Calculated properties

compound  space group  case  method  remark  equilibrium Ea for W-vacancy-assisted diffusion from the ground-state site, W-rich [eV]  Q (V_C mechanism, equilibrium, W-rich, from the most stable site) [eV]  Q (V_W mechanism, equilibrium, C-rich, from the most stable site) [eV]  equilibrium Ea for C-vacancy-assisted diffusion from the ground-state site, C-rich [eV]
C1 W1  P6̄m2  solute Ge atoms, chemical potentials bounded by the elemental phases or spontaneous vacancy formation, competing compounds not considered  PBEsol on r2SCAN geometries  the same calculation in r2SCAN missed its lab check  10.88  5.49  9.40  5.98